non-crystalline Ga-Zn oxide of metal composition Ga:Zn = 1:2, O atom (bonded to 3 Zn; 2.52 Å from the defect) at interstitial H (charge -1; as H on metal; nearest metals Ga at 1.6 Å, Zn at 1.7 Å, Zn at 2.8 Å, Ga at 3.1 Å and Zn at 3.4 Å)
functional: r²SCAN
remark: such values missed their lab check; a learned potential made the glass; usually not the lowest form at this charge; includes a lasting rearrangement of the glass
C_Q(¹⁷O): 5.32 MHz
quadrupolar asymmetry: 0.81

layered hexagonal (held flat) AlN with O on 6.25% of the anion sites and compensating vacancies on 2.08% of the cation sites, clamped to the wurtzite phase's (0001) plane at -1% biaxial strain, Al47N45O3 cell
functional: GGA-PBEsol
remark: not checked against measurements
energy relative to the wurtzite film: 441.6 meV per formula unit

amorphous In-Ga-Zn-O (In:Ga:Zn = 1:1:2), O atom (bonded to 2 Ga and 1 Zn; 2.90 Å from the defect) at an O vacancy (charge 0; the missing O was bonded to 2 Ga and 1 Zn; nearest metals Ga at 1.5 Å, Ga at 1.7 Å, Zn at 2.0 Å, Zn at 3.5 Å and Ga at 3.6 Å)
functional: HSE06 on r2SCAN geometries
remark: such values missed their lab check; a learned potential made the glass
C_Q(¹⁷O): 5.32 MHz

gallium nitride, Ga-site Pb, charge 0, spin 1/2, about C3v symmetry, nucleus: Ga with 4 N at 1.92 to 1.95 Å, 1.92 Å from the atom with the most spin, mean of 3 alike
functional: PBEsol on HSE06 geometries
⁶⁹Ga quadrupole coupling constant: -6.65 MHz
site spin magnetisation (Voronoi-cell integration): 0.001 electrons

SiO$_{2}$/Si(001) (model 3), O atom (bonded to 2 Si at 1.59 to 1.70 Å with an angle of 151°; 3.8 Å from the defect's centre; 0.2 Å into the Si from the interface) at a Si vacancy (charge +1; spin moment 1 μB; 3.4 Å into the Si from the interface) in a stack
functional: PBEsol ΔSCF on HSE06 geometries
remark: atoms' shifts narrowly missed their lab check; one small model of the interface; the mean of any spin-split line; atoms move off their sites; the defect has rebonded away from its first site
O 1s BE shift vs. the same atom without the defect: 0.88 eV

non-crystalline Ga-Zn oxide of metal composition Ga:Zn = 1:1, Ga atom (bonded to 4 O; 3.76 Å from the defect) at interstitial H (charge -1; as a hydroxyl; nearest metals Zn at 2.5 Å, Ga at 2.6 Å, Ga at 2.6 Å, Zn at 2.7 Å and Zn at 2.9 Å)
functional: r²SCAN
remark: not checked against measurements; a learned potential made the glass; metals trap two of the electrons; without the cell's charged background, about 0.2 eV higher per unit of positive charge; with the core hole its sign may differ
Ga 1s binding energy shift in the initial-state approximation, relative to the Ga mean in the pristine film: -0.24 eV
initial-state gallium 1s core-electron binding energy minus that of the same atom without the defect: 0.04 eV

GaP (F-43m) with Sn on 6.25% of the Ga sites (1.5×10²¹ cm⁻³), periodic array of neutral dopants, at the undoped r2SCAN lattice, no spin-orbit coupling
functional: HSE06 on r2SCAN geometries
remark: not checked against measurements
doping-induced valence band edge shift (aligned at the host cores): -0.072 eV
unfolded spectral weight of the valence band maximum: 99 %
tin character of the valence band edge: 1.5 %
E$_{C}$(doped) − E$_{C}$(undoped) with the host cores aligned: -0.181 eV
fraction of spectral weight preserved at the conduction band edge: 96 %
Sn character of the CBM: 10 %

4H-silicon carbide in P6$_{3}$mc, no. 186, complex of Si-site Mg and a native C interstitial, on the quasi-cubic site of Si, net spin 1 μB at charge +1 and 0 μB at charge 0, in a metastable form at charge 0
functional: r²SCAN
remark: it has rearranged away from the named sites; such barriers missed their lab check, and real ones can be far lower
classical e⁻ capture barrier (CCD curve crossing, q$_{initial}$ = +1): 1.27 eV
E$_{b}$ (Marcus), electron capture, q = +1: 0.44 eV
Marcus barrier for hole capture in charge state 0: 0.00 eV

SiH$_{3}$N(CH$_{3}$)$_{2}$ at Ni-terminated Ni$_{2}$Si(100) (δ phase, b < a < c axis convention) precovered by 13.4 Si per nm², 1.05 nm² cell
functional: RPBE//rev-vdW-DF2
remark: the same calculation in rev-vdW-DF2 missed its lab check on clean surfaces; the surface itself rearranges
E$_{ads}$ (negative if bound): 0.13 eV

INT2 for Zr–O cleavage by HF in the ZrO$_{2}$ cluster model Zr(OH)F$_{2}$-OZr(OH)$_{3}$ in aqueous solution, 3 further explicit waters, etchant at 1 mol/L, a path on which the metal first binds the new group; at this point: with the bond whole and a new group other than water on the metal
functional: ωB97M-V/SMD//B3LYP-D4
Wiberg bond order (WBO) of the zirconium–oxygen bond to the leaving group: 0.47
charge of the central Zr in Knizia's intrinsic atomic orbital scheme: 1.86 e
leaving O atom charge (IAO): -0.83 e

amorphous Sc2O3, one Ar atom, at one cell's bottleneck, centred 1.19 Å from the nearest atom of the undisturbed glass, closest contact Ar to Sc 2.52 Å
functional: PBE0-D3(BJ) on r2SCAN+rVV10 geometries
remark: not checked against measurements; a learned potential made the glass; bonds of the glass change; what the saddle joins is unconfirmed; a lower path may be missing; the top is approximate, as no saddle converged
activation energy for permeation, from the gas phase to the top of the easiest path through the glass: 5.08 eV
bottleneck energy of the easiest diffusion path through the glass, relative to the most stable site: 3.54 eV

aluminum nitride, complex of Al-site Ca and Al-site Ti, charge -1, spin 1/2, about Cs symmetry, nucleus: Al with 4 N at 1.86 to 1.90 Å, 3.12 Å from the atom with the most spin, mean of 2 alike
functional: HSE
remark: the isotropic part lacks core polarization
aluminum-27 A-tensor principal value closest to zero: 5.98 MHz
²⁷Al principal hyperfine constant A$_{ii}$ (middle in magnitude): 7.16 MHz
largest-magnitude principal value of the ²⁷Al hyperfine tensor: 9.15 MHz

hydroxylated α-Al$_{2}$O$_{3}$(0001) slab bearing 15.3 bridging OH per square nanometer of surface, band of the symmetric C-H stretch of CH2 bonded to two C (one mode per cell) at the reacting site after the step Ru(chd)(CO)3 → Ru(chd)(CO)2* + CO (chd = 1,3-cyclohexadiene), 1.4 nm² cell
functional: GGA-PBEsol
remark: not checked against measurements; the product may have lower forms
infrared band strength per cell for out-of-plane polarisation: 37 km/mol

amorphous In-Ga-Zn-O (In:Ga:Zn = 3:2:1), O atom (bonded to 2 In and 1 Ga; 3.16 Å from the defect) at an O vacancy (charge 0; the missing O was bonded to 1 In and 2 Ga; nearest metals In at 1.7 Å, Ga at 1.8 Å, Ga at 2.6 Å, Ga at 3.1 Å and In at 3.8 Å)
functional: HSE06 on r2SCAN geometries
remark: such values missed their lab check; a learned potential made the glass
C_Q(¹⁷O): 4.21 MHz

the reaction Al(CH3)3Cl* → Al(CH3)2Cl* + CH3* on Ru(0001)
functional: harmonic transition-state theory on RPBE//rev-vdW-DF2
remark: a bond is so stretched that an adsorbate may be little more than its pieces
log10 of the forward rate constant in s⁻¹ at 200 °C: 10.8
log10 of the forward rate constant in s⁻¹ at 300 °C: 11.1
log10 of the forward rate constant in s⁻¹ at 400 °C: 11.4

Ga$_{2}$O$_{3}$ in the amorphous phase, Ga atom (bonded to 4 O at 1.79 to 1.87 Å), defect-free, quenched sample 8
functional: LAK on r2SCAN geometries
remark: such values missed their lab check; a learned potential made the glass
gallium-71 quadrupolar coupling C_Q: 25.3 MHz

non-crystalline In-Zn oxide of metal composition In:Zn = 1:5, O atom (bonded to 3 Zn; to 4 Zn without the defect; 1.54 Å from the defect) at interstitial H (charge +1; as a hydroxyl; nearest metals Zn at 2.2 Å, Zn at 2.4 Å, Zn at 2.5 Å, Zn at 2.6 Å and Zn at 3.0 Å)
functional: LAK on r2SCAN geometries
remark: such values missed their lab check; a learned potential made the glass; includes a lasting rearrangement of the glass; the sign means little, as η is near 1
C_Q(¹⁷O): -2.23 MHz

antipolar orthorhombic (Pbca) ZrO2 with N on 3.12% of the anion sites and compensating vacancies on 1.56% of the O sites, clamped to the polar phase's (111) plane at 0% biaxial strain, in its own lowest orientation, Zr32O61N2 cell
functional: r2SCAN+rVV10
effective coordination of Zr atoms: 6.7
average bond length l$_{av}$ of Zr: 2.151 angstrom
effective coordination of O atoms: 3.4
average bond length l$_{av}$ of O: 2.149 angstrom
effective coordination of N atoms: 3.8
average bond length l$_{av}$ of N: 2.133 angstrom

Ga7AlAs8 in F-43m, Ag on Al's site, an ordered alloy
functional: DD-RSH-CAM
remark: this charge state isn't settled
distance between Ag and its nearest neighbor As in the -2 charge state: 2.50 angstrom
displacement of Ag from the lattice site in charge state -2: 0.02 angstrom

amorphous InGaZnO4, O atom (bonded to 2 In and 1 Zn; 2.90 Å from the defect) at an O vacancy holding one H (charge -1; as H on metal; the missing O was bonded to 3 In; nearest metals In at 1.7 Å, In at 1.8 Å, In at 2.2 Å, Zn at 3.1 Å and In at 3.2 Å)
functional: HSE06 on r2SCAN geometries
remark: such values missed their lab check; a learned potential made the glass; it may ionize in a larger cell; metals trap two of the electrons, and in HSE06 such forms are almost never as stable as charge +1
C_Q(¹⁷O): 3.89 MHz

amorphous In-Ga-Zn-O (In:Ga:Zn = 4:1:1), O vacancy (charge +1; the missing O was bonded to 2 In, 1 Ga and 1 Zn; nearest metals Zn at 1.9 Å, Ga at 2.0 Å, In at 2.5 Å, In at 2.7 Å and Ga at 3.2 Å)
functional: LAK on r2SCAN geometries
remark: not checked against measurements; a learned potential made the glass; the structure isn't a minimum in HSE06; this form is never the stable one in HSE06
overall ESR hyperfine broadening from In, Ga and H nuclei (standard deviation σ): 48.8 mT
standard deviation of the full EPR spectrum due to In, Ga and H hyperfine splittings excluding the largest-contributing nucleus: 7.5 mT
spin participation number divided by the number of atoms in the cell (N ≈ 170): 0.048

ordered Hf$_{0.5}$Zr$_{0.5}$O$_{2}$ in Pc, no. 7, complex of Hf-site Y and a missing O atom, polar orthorhombic phase, Hf and Zr in alternate (001) planes, charge 0, spin 1/2, on the O site with 2 Hf and 1 Zr at a mean 2.11 Å, about C1 symmetry, nucleus: O with 2 Hf at 2.08 to 2.34 Å and 2 Zr at 2.17 to 2.22 Å, 2.22 Å from the atom with the most spin
functional: HSE
remark: the sign means little, as η is near 1
¹⁷O NQCC: 0.95 MHz
η$_{EFG}$: 0.99

amorphous Si$_{2}$N$_{2}$O (NH$_{2}$: 1.7 nm⁻², OH: 3.4 nm⁻², NH: 3.4 nm⁻²), surface O atom (bonded to H and Si, and to Al of the adsorbate; donating an H bond to N; 0.9 Å below the adsorbate-free surface's top heavy atom) beside intact adsorbed AlMe3, coverage 0.85 per nm²
functional: r2SCAN+rVV10
remark: one small patch, and a learned potential made the glass; the surface is metastable, as it has a lower form
r(O-H): 1.00 angstrom
r(O-Si): 1.69 angstrom
r(O_surf–Al_ads): 1.96 angstrom
r(H···N) as hydrogen-bond donor: 1.92 angstrom

Si(100)-(2×1), with one H on each dimer atom, reaction Si-H* + Al(acac)3 → Si-Al(acac)2* + Hacac (ligand exchange on a hydrogen-ended surface), 1.18 nm² cell
functional: r2SCAN+rVV10
ΔE$_{ZPE}$ for reactant adsorption before reaction: 0.00 eV
ZPE contribution to ΔE$_{rxn}$ (separated products relative to separated reactants): 0.05 eV

alpha-quartz germanium dioxide, Ge-site Ag
functional: r2SCAN with HSE06 band edges
remark: such peaks were too low in GaN
luminescence band maximum for radiative capture of an electron by the defect with charge 0: 2.16 eV

MoO$_{2}$Cl$_{2}$ on unpassivated InAs(110), coverage 0.64 per nm², intact
functional: r2SCAN+rVV10
shortest Cl(adsorbate)-In(surface) bond length: 2.74 angstrom
shortest Mo(adsorbate)-As(surface) bond length: 2.67 angstrom
shortest O(adsorbate)-In(surface) bond length: 2.33 angstrom
maximum change in Mo–Cl bond length upon adsorption: 0.285 angstrom
maximum change in Mo–O bond length upon adsorption: 0.049 angstrom

RP-type layered perovskite Ba$_{4}$Sn$_{3}$O$_{10}$, stress-free, space group I4/mmm, the ideal Ruddlesden-Popper cell's axes a ≤ b
functional: GGA-PBEsol
remark: the same calculation in r2SCAN+rVV10 missed its lab check
soft-mode fraction of the ionic dielectric constant along a: 0.45
relative weight of the soft mode in the phonon part of the permittivity (E ∥ b): 0.45

gaseous La(SiH3)3, name: tris(silyl)lanthanum
functional: binary-encounter-Bethe (BEB) theory on G0W0 levels//ωB97X-D3(BJ)
remark: not checked against measurements
electron-impact ionization rate constant (Maxwellian EEDF, T$_{e}$ = 2 eV): 1.7e-15 m³/s
electron-impact ionization rate constant (Maxwellian EEDF, T$_{e}$ = 3 eV): 1e-14 m³/s
electron-impact ionization rate constant (Maxwellian EEDF, T$_{e}$ = 5 eV): 5.1e-14 m³/s
electron-impact ionization rate constant (Maxwellian EEDF, T$_{e}$ = 10 eV): 2.1e-13 m³/s

Zn impurity at the Σ5 (310)[001] symmetric tilt grain boundary in face-centered cubic Al, one solute atom per 1.01 nm²
functional: RPBE
remark: only its sign in r2SCAN was checked against measurements
Δ(2γ_int) per solute atom in the Rice-Wang model, solute at its most stable site on either fracture surface (negative = embrittling): -0.23 eV

amorphous In-Ga-Zn-O (In:Ga:Zn = 1:2:1), In atom (bonded to 4 O; to 6 O without the defect; 3.44 Å from the defect) at an O vacancy (charge +2; the missing O was bonded to 1 In and 2 Ga; nearest metals Ga at 2.1 Å, Ga at 2.3 Å, In at 3.2 Å, In at 3.4 Å and Ga at 3.5 Å)
functional: r²SCAN
remark: not checked against measurements; a learned potential made the glass; the structure isn't a minimum in HSE06; includes a lasting rearrangement of the glass; without the cell's charged background, about 0.2 eV higher per unit of positive charge; with the core hole its sign may differ
In 1s binding energy shift in the initial-state approximation, relative to the In mean in the pristine film: 0.51 eV
initial-state indium 1s core-electron binding energy minus that of the same atom without the defect: 0.50 eV

CuAu-I ordered In$_{0.5}$Ga$_{0.5}$As, Ga-site Cu, net spin 1 μB at charge -1 and 0 μB at charge -2
functional: HSE
offset ΔQ of the potential energy curve minima for charge states -1 and -2: 2.27 amu^½ Å
largest atom displacement on changing charge state, -1/-2: 0.07 angstrom

hydroxylated monoclinic ZrO2(-111), with 4.5 bridging OH per nm², N atom (bonded to H, N and C; donating an H bond to O) of intact adsorbed benzotriazole, coverage 0.75 per nm²
functional: r2SCAN+rVV10
remark: at best metastable, as a reacted form is lower; a bond of the surface opens
r(N-H): 1.09 angstrom
N-N bond distance: 1.33 angstrom
r(N-C): 1.35 angstrom
r(H···O) as hydrogen-bond donor: 1.48 angstrom
vertical distance above the highest heavy atom of the adsorbate-free surface: 1.8 angstrom